We ran r2SCAN+rVV10 on tetrakis(dimethylamido)hafnium adsorbed on a full inhibitor layer of acetic acid (bound by AcOH → C2H3O2* + ½ H2; 7.2 per nm²) on bare platinum(111) (in-plane cell area 1.67 nm²) (remark: not checked against measurements) and found that its adsorption energy of the intact molecule, negative when bound is -0.57 eV.

We ran transition-state theory on HSE06-D3(BJ)//r2SCAN+rVV10 on the reaction N-H* + MoCl5 → N-MoCl4* + HCl on amorphous Si2N2O with 1.7 NH2, 3.4 OH and 3.4 NH per nm² (1.18 nm² cell, gas at 10 Pa) (remark: not checked against measurements; its edge-sharing tetrahedra may be unusually reactive; one patch of a glass that a learned potential made; the adsorbed by-product has given its proton to another atom; the slab has a lower form; with estimated vibrations) and found that its Arrhenius activation energy for desorption of the gaseous product at 250 °C is 0.84 eV and its log10[k_des(product) (s⁻¹)] at 250 °C is 4.9.

We ran transition-state theory on optB88-vdW//r2SCAN+rVV10 on the reaction HfCp(NMe2)3 → Hf(NMe2)3* + C5H5* (HfCp(NMe2)3 = (cyclopentadienyl)tris(dimethylamido)hafnium) on Ru(0001)-(2×2)-O (0.25 ML, hcp sites) (1.01 nm² periodic slab, gas held at 10 Pa) (remark: r2SCAN+rVV10 missed its lab check on sticking probabilities; crowded by its periodic images; from a constrained structure, not a true saddle; the adsorbed molecule has a nearly broken bond; with estimated vibrations) and found that its base-10 logarithm of the unimolecular rate constant from the adsorbed state in s⁻¹ at 250 °C is 6.7.

We ran transition-state theory on optB88-vdW//r2SCAN+rVV10 on the reaction Ru(dmbd)(CO)3 → C9H9O3Ru* + H* (by C-H scission; Ru(dmbd)(CO)3 = tricarbonyl(2,3-dimethylbutadiene)ruthenium) on clean TiC(100) surface (1.21 nm² periodic slab, gas held at 10 Pa) (remark: r2SCAN+rVV10 missed its lab check on sticking probabilities; with estimated vibrations) and found that its base-10 logarithm of the unimolecular rate constant from the adsorbed state in s⁻¹ at 250 °C is 0.9.

We ran transition-state theory on HSE06-D3(BJ)//r2SCAN+rVV10 on the reaction [C4H9S]* + Hf(NMe2)4 → NMe2* + [C4H9S]Hf(NMe2)3 (Hf(NMe2)4 = tetrakis(dimethylamido)hafnium) at a full inhibitor layer of butanethiol (bound by BuSH + NH2* → C4H9S* + NH3; 3.4 per nm²) on Si(100)-(2×1):NH2,H (one pair per dimer, NH2 confined to one side of the dimer row) (1.18 nm² periodic slab, gas held at 10 Pa) (remark: not checked against measurements; with estimated vibrations) and found that its Arrhenius activation energy referenced to the adsorbed state at 250 °C is 2.25 eV, its base-10 logarithm of the unimolecular rate constant from the adsorbed state in s⁻¹ at 250 °C is -11.8, its log10 kr (reverse reaction, kr in s⁻¹) at 250 °C is -11.7, its log10[k_des(product) (s⁻¹)] at 250 °C is 12.6 and its log10 of the reactive sticking coefficient at 250 °C is -25.3.

When the reaction [C2H3O2]* + MoO2Cl2 → Cl* + [C2H3O2]MoO2Cl* at a full inhibitor layer of acetic acid (bound by AcOH + OH* → C2H3O2* + H2O; 4.1 per nm²) on amorphous MoO3 with 4.1 OH/nm² (model of the native oxide on Mo) (1.46 nm² periodic slab, gas held at 10 Pa) is calculated with transition-state theory on r2SCAN+rVV10 (remark: not checked against measurements; a structure isn't fully relaxed; from a constrained structure, not a true saddle; one patch of a glass that a learned potential made; the product can fall back, so it assumes a further step that takes 1 s; the reference layer relaxed to a lower form; with estimated vibrations), the log10 of net reaction events per site per second at 250 °C, disregarding competing reactions is -5.7, the log10 of net reaction events per site per second at 400 °C, disregarding competing reactions is -7.6 and the log10 of net reaction events per site per second at 550 °C, disregarding competing reactions is -8.8.

We ran transition-state theory on r2SCAN+rVV10 on the reaction [C2H3O2]* + Ru(PhEt)(Et-chd) → [C2H3O2]Ru(PhEt)* + Et-chd (Ru(PhEt)(Et-chd) = (1-ethyl-1,4-cyclohexadiene)(ethylbenzene)ruthenium) at a full inhibitor layer of acetic acid (bound by AcOH → C2H3O2* + ½ H2; 6.7 per nm²) on bare Cu(111) (1.48 nm² cell, gas at 10 Pa) (remark: not checked against measurements; from a constrained structure, not a true saddle; the true top may be higher; with estimated vibrations) and found that its log10 of net reaction events per site per second at 150 °C, disregarding competing reactions is -16.7, its log10 of net reaction events per site per second at 250 °C, disregarding competing reactions is -13.4 and its log10 of net reaction events per site per second at 350 °C, disregarding competing reactions is -11.1.

We ran transition-state theory on rev-vdW-DF2//r2SCAN+rVV10 on the reaction Mo(CO)5* + H2 → Mo(CO)4(H2)* + CO on Mo(CO)6-treated amorphous HfO2 (6.7 OH/nm², Mo(CO)5 adsorbed, CO released) (1.19 nm² periodic slab, gas held at 10 Pa) (remark: not checked against measurements; one patch of a glass that a learned potential made; the ligand could probably leave far faster unaided) and found that its log10 of net reaction events per site per second at 150 °C, disregarding competing reactions is -7.6, its log10 of net reaction events per site per second at 250 °C, disregarding competing reactions is -4.9, its log10 of net reaction events per site per second at 350 °C, disregarding competing reactions is -3.1 and its log10 of net reaction events per site per second at 450 °C, disregarding competing reactions is -1.8.

We ran r2SCAN+rVV10 on (dimethylamino)dimethyl(3,3,3-trifluoropropyl)silane adsorbed on bare TiN(100) (1.16 nm² cell) (remark: not checked against measurements) and found that its adsorption energy of the intact molecule, negative when bound is -1.40 eV.

When the reaction Ru(tmm)(CO)3 → Ru(tmm)(CO)2* + CO (Ru(tmm)(CO)3 = tricarbonyl(trimethylenemethane)ruthenium) at a full inhibitor layer of aniline (bound by aniline + OH* → C6H6N* + H2O; 3.3 per nm²) on hydroxyl-covered hexagonal La2O3(0001) (OH coverage 10.0 nm⁻²) (in-plane cell area 1.20 nm²) is calculated with rev-vdW-DF2//r2SCAN+rVV10 (remark: not checked against measurements; from a constrained structure, not a true saddle; the slab has a lower form; the surface has many forms, and lower ones may exist), the transition-state energy referenced to the reactants at infinite separation is 3.28 eV, the activation energy from the adsorbed state is 3.91 eV and the shift of the transition-state energy by the inhibitor, inhibited less uninhibited surface, each at its best site is 2.27 eV.

When MoCl5 adsorbed on a full inhibitor layer of (dimethylamino)trimethylsilane (bound by SiMe3(NMe2) → SiC3H9* + C2H6N*; 1.1 per nm²) on Mo(110) with a (2×1) overlayer of 0.5 ML O in threefold hollow sites (in-plane cell area 1.82 nm²) is calculated with transition-state theory on optB88-vdW//r2SCAN+rVV10 (remark: not checked against measurements; with estimated vibrations), the Arrhenius activation energy Ea,des for desorption of the intact molecule, T = 400 °C is 2.38 eV, the base-10 logarithm of the rate constant for desorption of the intact molecule in s⁻¹ at 250 °C is -5.3, the base-10 logarithm of the rate constant for desorption of the intact molecule in s⁻¹ at 400 °C is -0.1 and the base-10 logarithm of the rate constant for desorption of the intact molecule in s⁻¹ at 550 °C is 3.1.

We ran optB88-vdW//r2SCAN+rVV10 on the reaction N-H* + Ir(MeCp)(chd) → N-Ir(MeCp)(chd·H)* (Ir(MeCp)(chd) = (1,3-cyclohexadiene)(methylcyclopentadienyl)iridium) on a-Si3N4 with 4.3 NH2/nm² and 4.3 NH/nm² (in-plane cell area 1.16 nm²) (remark: not checked against measurements; its edge-sharing tetrahedra may be unusually reactive; one patch of a glass that a learned potential made; the slab has a lower form) and found that its reaction energy with the products still adsorbed and the surface annealed, referenced to the separated reactants is -0.22 eV.

When the initial uptake of bis(cyclopentadienyl)ruthenium with no inhibitor on MoO3 (amorphous, OH: 4.1 nm⁻², Mo native oxide model) vs SiO2 (amorphous, OH: 4.1 nm⁻²) (precursor partial pressure 10 Pa) is calculated with transition-state theory on HSE06-D3(BJ)//r2SCAN+rVV10 (no better than guessing on published processes) (remark: r2SCAN+rVV10 missed its lab check on sticking probabilities; first steps on ideal surfaces, not a film's selectivity; one patch of a glass that a learned potential made; the slab has a lower form; this approach missed its lab check on selectivity; uptake on oxidised Mo is rough), the log10 of the uptake rate on oxidised Mo over that on SiO2 at 350 °C is 3.2.

When the reaction O-H* + Mo(MeCp)(CO)2(NO) → O-Mo(CO)2(NO)* + MeCpH (Mo(MeCp)(CO)2(NO) = dicarbonyl(methylcyclopentadienyl)(nitrosyl)molybdenum) at a full inhibitor layer of bis(dimethylamino)dimethylsilane (bound by SiMe2(NMe2)2 + H* → SiC4H12N* + C2H7N; 2.1 per nm²), less one molecule per cell, on amorphous SiO2 with 4.1 OH/nm² (in-plane cell area 1.45 nm²) is calculated with r2SCAN+rVV10 (remark: not checked against measurements; one patch of a glass that a learned potential made; the reference layer relaxed to a lower form; the slab has a lower form), the ΔE, separated reactants → adsorbed products is 0.04 eV and the overall energy change of reaction from isolated reactants to isolated products is 1.27 eV.

We ran transition-state theory on HSE06-D3(BJ)//r2SCAN+rVV10 on the reaction O-H* + MoCl5 → O-MoCl4* + HCl at a full inhibitor layer of (dimethylamino)trimethylsilane (bound by SiMe3(NMe2) + H* → SiC3H9* + C2H7N; 3.3 per nm²), less one molecule per cell, on Si0.5Ge0.5(100) with Si-OH and Ge-H on every dimer, zigzagging between the two sides of the row (1.22 nm² periodic slab, gas held at 10 Pa) (remark: not checked against measurements; an electron may have moved between the precursor and the surface; its electronic state is in doubt; one random arrangement of the alloy; with estimated vibrations) and found that its Arrhenius activation energy referenced to the adsorbed state at 400 °C is 0.79 eV, its base-10 logarithm of the unimolecular rate constant from the adsorbed state in s⁻¹ at 400 °C is 5.7, its log10 kr (reverse reaction, kr in s⁻¹) at 400 °C is 6.4 and its log10 of the reactive sticking coefficient at 400 °C is -3.3.

We ran r2SCAN+rVV10 on HfCl4 adsorbed on a full inhibitor layer of aniline (bound by aniline → C6H6N* + ½ H2; 2.4 per nm²), less one molecule per cell, on bare Ta(110) (1.23 nm² cell) (remark: not checked against measurements) and found that its adsorption energy of the intact molecule, negative when bound is -3.50 eV.

When the reaction C4H9O3P* + H* + H2O → BuPO3H2 + OH* at a full inhibitor layer of butylphosphonic acid (bound by BuPO3H2 → PC4H10O3* + H*; 2.8 per nm²) on wz-CoO(0001) with 5.7 bridging OH nm⁻², as a model of the native oxide on cobalt (1.40 nm² periodic slab, gas held at 10 Pa) is calculated with transition-state theory on HSE06-D3(BJ)//r2SCAN+rVV10 (remark: r2SCAN+rVV10 missed its lab check on layers' densities and losses; a higher saddle may lie on the way; an unconfirmed saddle; includes a rearrangement of the surface; other bonds change too; the loss may only thin the layer; with estimated vibrations), the log10 of net reaction events per site per second at 150 °C, disregarding competing reactions is -15.4, the log10 of net reaction events per site per second at 250 °C, disregarding competing reactions is -10.7, the log10 of net reaction events per site per second at 350 °C, disregarding competing reactions is -7.5 and the log10 of net reaction events per site per second at 450 °C, disregarding competing reactions is -5.2.

We ran transition-state theory on rev-vdW-DF2//r2SCAN+rVV10 (no better than guessing on published processes) on the initial uptake of methoxo(methyl)bis(methylcyclopentadienyl)hafnium with no inhibitor on Ru(0001) with H at 1 ML in the fcc hollows compared to a-SiO2 with 4.1 surface OH per nm² (precursor partial pressure 10 Pa) (remark: this method missed its lab check on sticking probabilities; first steps on ideal surfaces, not a film's selectivity; one patch of a glass that a learned potential made; the limits are for a further step that takes 1 s or no time; the reference surface relaxed to a lower form; the slab has a lower form; this approach missed its lab check on selectivity; uptake on H-covered Ru may be too high) and found that its lower limit of log10 of the uptake rate on H-covered Ru over that on SiO2 at 150 °C is -15.4, its lower limit of log10 of the uptake rate on H-covered Ru over that on SiO2 at 250 °C is -12.7, its lower limit of log10 of the uptake rate on H-covered Ru over that on SiO2 at 350 °C is -10.4, its upper-bound estimate of lg[R(H-covered Ru)/R(SiO2)], T = 150 °C is -8.1, its upper-bound estimate of lg[R(H-covered Ru)/R(SiO2)], T = 250 °C is -6.8 and its upper-bound estimate of lg[R(H-covered Ru)/R(SiO2)], T = 350 °C is -5.5.

We ran transition-state theory on rev-vdW-DF2//r2SCAN+rVV10 on the reaction MoO2Cl2 → MoO2Cl* + Cl* at a full inhibitor layer of (dimethylamino)trimethylsilane (bound by SiMe3(NMe2) → SiC5H14N* + H*; 2.7 per nm²) on bare CoSi2(111), ending in a Si-Co-Si trilayer (1.10 nm² cell, gas at 10 Pa) (remark: not checked against measurements; from a constrained structure, not a true saddle; the inhibitors move aside, over an unknown barrier; the product can fall back, so it assumes a further step that takes 1 s; the top may be a constrained point on the way into the layer; with estimated vibrations) and found that its log10 of net reaction events per site per second at 250 °C, disregarding competing reactions is -4.6, its log10 of net reaction events per site per second at 400 °C, disregarding competing reactions is -6.2 and its log10 of net reaction events per site per second at 550 °C, disregarding competing reactions is -7.7.

When MoCl5 adsorbed on a full inhibitor layer of (dimethylamino)dimethyl(3,3,3-trifluoropropyl)silane (bound by SiMe2(C2H4CF3)(NMe2) → SiC6H13NF3* + CH3*; 1.3 per nm²), less one molecule per cell, on bare W(110) (1.48 nm² cell) is calculated with r2SCAN+rVV10 (remark: not checked against measurements), the adsorption energy of the intact molecule, negative when bound is -6.41 eV.

When the reaction O-H* + Ru(EtCp)2 → O-Ru(EtCp)* + EtCpH (Ru(EtCp)2 = bis(ethylcyclopentadienyl)ruthenium) at a full inhibitor layer of aniline (bound by aniline + OH* → C6H6N* + H2O; 4.3 per nm²) on amorphous InGaZnO4 with 6.9 OH/nm² (in-plane cell area 1.16 nm²) is calculated with r2SCAN+rVV10 (remark: not checked against measurements; a higher saddle may lie on the way; one patch of a glass that a learned potential made; the slab has a lower form), the transition-state energy referenced to the reactants at infinite separation is 3.15 eV, the activation energy from the adsorbed state is 3.92 eV and the shift of the transition-state energy by the inhibitor, inhibited less uninhibited surface, each at its best site is 2.53 eV.

We ran r2SCAN+rVV10 on the reaction Ru(EtCp)2 → C14H17Ru* + H* (by C-H scission; Ru(EtCp)2 = bis(ethylcyclopentadienyl)ruthenium) at a full inhibitor layer of butylphosphonic acid (bound by BuPO3H2 + OH* → PC4H10O3* + H2O; 3.8 per nm²) on disordered RuO2 layer on Ru(0001), with 3.8 OH per nm² (a model of ruthenium's native oxide) (1.57 nm² cell) (remark: one patch of a glass that a learned potential made) and found that its Bader charge of the reacting Ru atom at the transition state is 1.45 e, its Bader charge of the reacting O atom at the transition state is -0.98 e, its Bader charge of the reacting C atom at the transition state is -0.20 e and its Bader charge of the reacting H atom at the transition state is 0.30 e.

We ran rev-vdW-DF2//r2SCAN+rVV10 on the reaction O-H* + Ru(dmbd)(CO)3 → O-Ru(CO)3(dmbd·H)* (Ru(dmbd)(CO)3 = tricarbonyl(2,3-dimethylbutadiene)ruthenium) on hydroxylated rutile SnO2(110), with 4.7 terminal OH and 4.7 bridging OH per nm² (in-plane cell area 1.29 nm²) (remark: not checked against measurements; other bonds change too; sensitive to the slab's thickness) and found that its ΔE, separated reactants → adsorbed products is -0.19 eV.

We ran transition-state theory on optB88-vdW//r2SCAN+rVV10 on MoO2Cl2 adsorbed on a full inhibitor layer of aniline (bound by aniline → C6H6N* + ½ H2; 3.4 per nm²), less one molecule per cell, on W-terminated WC(0001), bare (0.88 nm² periodic slab, gas held at 10 Pa) (remark: not checked against measurements; the layer has a lower form; with estimated vibrations) and found that its common logarithm of the fraction of sites occupied by the intact molecule at equilibrium at 400 °C, disregarding reactions is 0.0.